* rhombohedral Al3Ni(11-20) (space group R-3m), 5.7 Å thick: DFT (PBEsol) density of states N(E) averaged over approximately EF ± 0.2 eV 0.534 states/eV per atom
* PdSi (space group P213), (001) surface, 9.8 Å film: r2SCAN meta-GGA density of states N(E) averaged over approximately EF ± 0.2 eV 0.361 states/eV per atom
* orthorhombic Nb3CN2(010) (space group Immm), 4.4 Å thick: DFT (PBE) density of states N(E) averaged over approximately EF ± 0.2 eV 0.581 states/eV per atom
* orthorhombic Ni2GeSi (space group Pmn2_1): DFT (PBE) density of states N(E) averaged over approximately EF ± 0.2 eV 0.278 states/eV per atom
* rhombohedral FePt(10-10) (space group R-3m), 4.7 Å thick: DFT (PBE) density of states N(E) averaged over approximately EF ± 0.2 eV 0.949 states/eV per atom, spin polarisation near the Fermi level -57.60 %, largest local magnetic moment (spin contribution) 3.055 Bohr magnetons
* hexagonal NbTaN2(11-20) (space group P-6m2), 5.9 Å thick: DFT (PBE) density of states N(E) averaged over approximately EF ± 0.2 eV 0.616 states/eV per atom
* Cu3Sn (space group P63/mmc): BLYP (remark: doubtful) density of states N(E) averaged over approximately EF ± 0.2 eV 0.281 states/eV per atom
* BiIn, slab cut parallel to the (100) plane, about 10 Å thick, with arsenic in place of the outermost bismuth: RPBE density of states N(E) averaged over approximately EF ± 0.2 eV 0.294 states/eV per atom
* tetragonal NiW(110) (space group P4/mmm), 3.7 Å thick: DFT-LDA density of states N(E) averaged over approximately EF ± 0.2 eV 1.321 states/eV per atom
* Ga3Ti, slab cut parallel to the (100) plane, film thickness ~8 Å: DFT (PBEsol) density of states N(E) averaged over approximately EF ± 0.2 eV 0.730 states/eV per atom
* orthorhombic NbTaAsP(100) (space group Imm2), 8.4 Å thick: DFT (PBEsol) density of states N(E) averaged over approximately EF ± 0.2 eV 0.613 states/eV per atom
* HfMg (space group P-6m2), (11-20) surface, 4.6 Å film: DFT (PBE) density of states N(E) averaged over approximately EF ± 0.2 eV 1.366 states/eV per atom
* Cu3Au-type Au3Li: revPBE (remark: doubtful) density of states N(E) averaged over approximately EF ± 0.2 eV 0.249 states/eV per atom
* orthorhombic CuAl2(110) (space group Pmmm), 4.3 Å thick: DFT (PBEsol) density of states N(E) averaged over approximately EF ± 0.2 eV 0.494 states/eV per atom
* bcc Nb(110), 13.8 Å thick: SCAN density of states N(E) averaged over approximately EF ± 0.2 eV 1.283 states/eV per atom
* tetragonal CuO(101) (space group P4_2/mmc), 10.3 Å thick: PBEsol+D3(BJ) density of states N(E) averaged over approximately EF ± 0.2 eV 0.611 states/eV per atom
* NbSSe (space group R3m), sheet, 1 layer: MS2 density of states N(E) averaged over approximately EF ± 0.2 eV 0.884 states/eV per atom
* Hf3Zr2N5 (space group Immm), (010) surface, 6.8 Å film: DFT-LDA density of states N(E) averaged over approximately EF ± 0.2 eV 0.385 states/eV per atom
* orthorhombic Ag2W3(010) (space group Fmmm), 4.4 Å thick: DFT (PBEsol) density of states N(E) averaged over approximately EF ± 0.2 eV 0.620 states/eV per atom
* tetragonal Fe2CaP2(101) (space group I4/mmm), 7.1 Å thick: vdW-DF (remark: doubtful) density of states N(E) averaged over approximately EF ± 0.2 eV 1.083 states/eV per atom
* orthorhombic NiGe(100), 8.0 Å thick: DFT (PBE) density of states N(E) averaged over approximately EF ± 0.2 eV 0.577 states/eV per atom
* cubic Fe2TaSc(110) (space group Fm-3m), 4.3 Å thick: DFT (PBEsol) (remark: doubtful) density of states N(E) averaged over approximately EF ± 0.2 eV 1.460 states/eV per atom
* fcc Au(110), 4.3 Å thick: DFT (PBE) density of states N(E) averaged over approximately EF ± 0.2 eV 0.387 states/eV per atom
* Zintl phase InNa(001), 5.6 Å thick: DFT-LDA density of states N(E) averaged over approximately EF ± 0.2 eV 0.638 states/eV per atom
* trigonal Al2Ga2N3P (space group P3m1): DFT-LDA density of states N(E) averaged over approximately EF ± 0.2 eV 0.063 states/eV per atom
* PdAg3, (100) film, about 10 Å thick: PW91 density of states N(E) averaged over approximately EF ± 0.2 eV 0.289 states/eV per atom
* orthorhombic PtGe2(010) (space group Pnnm), 6.2 Å thick: DFT (PBEsol) density of states N(E) averaged over approximately EF ± 0.2 eV 0.533 states/eV per atom
* Ta2TiC3 (space group Immm), (010) surface, 8.9 Å film: WC density of states N(E) averaged over approximately EF ± 0.2 eV 0.261 states/eV per atom
* TiNiGe2 (space group Pmn21), (110) surface, 9.8 Å film: DFT (PBEsol) density of states N(E) averaged over approximately EF ± 0.2 eV 0.653 states/eV per atom
* VPt3 (space group Pm-3m), (111) surface, 4.5 Å film: BLYP density of states N(E) averaged over approximately EF ± 0.2 eV 1.052 states/eV per atom, spin polarisation near the Fermi level 29.15 %, largest local magnetic moment (spin contribution) 0.638 Bohr magnetons
* CuZr2 (space group C2/m): r²SCAN+D3(BJ)-ATM density of states N(E) averaged over approximately EF ± 0.2 eV 0.921 states/eV per atom
* FeCo4 (space group I4/mmm): revPBE density of states N(E) averaged over approximately EF ± 0.2 eV 0.892 states/eV per atom, spin polarisation near the Fermi level -63.20 %, largest local magnetic moment (spin contribution) 2.562 Bohr magnetons